Computed values

| compound | symmetry | theory | energy of mixing from WTi2O6 and WHf2O6 in the C2 structure [meV/atom] |
|---|---|---|---|
| WHfTiO6 (tungsten hafnium titanium oxide) | P1 | PBEsol+SOC | 7.322 |